formula, symmetry, system, method, result
GeSiS3, P21/c, (100) surface, the study of adsorption in HSE06 (starting from r²SCAN+rVV10's structures), ΔE_ads(CO) at the HSE06 level 0.01 eV
chalcopyrite ZnSiP2, #122, (110) slab, the study of adsorption in HSE06 (starting from r²SCAN's structures), ΔE_ads(CO) at the HSE06 level -0.34 eV
Ca2CuZn2P3, #194, (0001) slab, the study of adsorption in HSE06 (starting from r²SCAN's structures), ΔE_ads(CO) at the HSE06 level -0.17 eV
La2SnSe5, #55, (100) slab, the study of adsorption in HSE06 (starting from r²SCAN+rVV10's structures), ΔE_ads(CO) at the HSE06 level -0.33 eV
half-Heusler MgAuSn, F-43m, (111) surface, the study of adsorption in HSE06 (starting from r²SCAN's structures), ΔE_ads(CO) at the HSE06 level -0.32 eV
Zr2TiN, #194, (0001) slab, the study of adsorption in HSE06 (starting from r²SCAN's structures), ΔE_ads(CO) at the HSE06 level -3.733 eV
Bi2O2Se, I4/mmm, (001) surface, the study of adsorption in HSE06 (starting from r²SCAN+rVV10's structures), ΔE_ads(CO) at the HSE06 level -0.10 eV
Na3GeTe3, #14, (010) slab, the study of adsorption in HSE06 (starting from r²SCAN+rVV10's structures), ΔE_ads(CO) at the HSE06 level -0.17 eV
Sc3RhO6, #206, (111) slab, the study of adsorption in HSE06 (starting from r²SCAN's structures), ΔE_ads(CO) at the HSE06 level -1.69 eV; ΔE_ads(H2O) at the HSE06 level -1.20 eV; E_ads(CO) − E_ads(H2O) (HSE06) -0.49 eV
InGaSeS, #164, (0001) slab, the study of adsorption in HSE06 (starting from r²SCAN's structures), ΔE_ads(CO) at the HSE06 level -0.01 eV
Sr2Rh3Sn, R-3m, (10-11) surface, the study of adsorption in HSE06 (starting from r²SCAN's structures), ΔE_ads(CO) at the HSE06 level -2.77 eV
AgHg2BS4, Pmn21, (010) surface, the study of adsorption in HSE06 (starting from r²SCAN's structures), ΔE_ads(CO) at the HSE06 level -0.08 eV
BaPt2SnSb, #11, (100) slab, the study of adsorption in HSE06 (starting from r²SCAN's structures), ΔE_ads(CO) at the HSE06 level -1.133 eV
Sb2Se2S, Pnma, "(100) surface, slab: large", the study of adsorption in HSE06 (starting from r²SCAN+rVV10's structures), ΔE_ads(CO) at the HSE06 level -0.03 eV
AgTa2Te4, #6, "(001) slab, slab: large", the study of adsorption in HSE06 (starting from r²SCAN+rVV10's structures), ΔE_ads(CO) at the HSE06 level -0.46 eV
Ca2Pt7AlP3, #119, (116) slab, the study of adsorption in HSE06 (starting from r²SCAN's structures), ΔE_ads(CO) at the HSE06 level -1.647 eV
HgIn4Te3, P2/c, (10-1) surface, the study of adsorption in HSE06 (starting from r²SCAN+rVV10's structures), ΔE_ads(CO) at the HSE06 level -0.03 eV
romarchite (SnO), -, (001) slab, the study of adsorption in HSE06 (starting from r²SCAN+rVV10's structures), ΔE_ads(CO) at the HSE06 level 0.00 eV
Zr5Si3N, P63/mcm, (11-22) surface, the study of adsorption in HSE06 (starting from r²SCAN's structures), ΔE_ads(CO) at the HSE06 level -2.704 eV
Bi3SbO7, P-1, (110) surface, the study of adsorption in HSE06 (starting from r²SCAN's structures), ΔE_ads(CO) at the HSE06 level -0.09 eV
YPS4, #142, (101) slab, the study of adsorption in HSE06 (starting from r²SCAN+rVV10's structures), ΔE_ads(CO) at the HSE06 level -0.43 eV
NaErP2S6, #2, (011) slab, the study of adsorption in HSE06 (starting from r²SCAN+rVV10's structures), ΔE_ads(CO) at the HSE06 level -0.37 eV
Ga2GeTe, #122, (110) slab, the study of adsorption in HSE06 (starting from r²SCAN's structures), ΔE_ads(CO) at the HSE06 level -0.18 eV
BiSb3Se6, P21/m, (10-2) surface, the study of adsorption in HSE06 (starting from r²SCAN+rVV10's structures), ΔE_ads(CO) at the HSE06 level -0.01 eV
LiNiNbO4, P4322, (110) surface, the study of adsorption in HSE06 (starting from r²SCAN's structures), ΔE_ads(CO) at the HSE06 level -0.37 eV; ΔE_ads(H2O) at the HSE06 level -0.65 eV; E_ads(CO) − E_ads(H2O) (HSE06) 0.28 eV
TaNbO4, #14, (20-1) slab, the study of adsorption in HSE06 (starting from r²SCAN's structures), ΔE_ads(CO) at the HSE06 level -0.68 eV
Zr8C5, R-3m, (0001) surface, the study of adsorption in HSE06 (starting from r²SCAN's structures), ΔE_ads(CO) at the HSE06 level -3.647 eV
AgUF6, #132, (110) slab, the study of adsorption in HSE06 (starting from r²SCAN+rVV10's structures), ΔE_ads(CO) at the HSE06 level -0.42 eV
TeSe2, C2, (100) surface, the study of adsorption in HSE06 (starting from r²SCAN+rVV10's structures), ΔE_ads(CO) at the HSE06 level 0.01 eV
La3BeInS7, #173, (21-30) slab, the study of adsorption in HSE06 (starting from r²SCAN's structures), ΔE_ads(CO) at the HSE06 level -0.33 eV
alpha-WB, #141, (112) slab, the study of adsorption in HSE06 (starting from r²SCAN's structures), ΔE_ads(CO) at the HSE06 level -1.656 eV
CaGd4O7, #2, (01-1) slab, the study of adsorption in HSE06 (starting from r²SCAN's structures), ΔE_ads(CO) at the HSE06 level -0.20 eV